[DFT (PBE)] Zn2GaAl3O8 [R-3m, no. 166]: calculated electronic band gap = 3.7 eV
[hybrid DFT (HSE06)] SrCaSn2O6 [P4/mmm]: calculated electronic band gap = 3.3 eV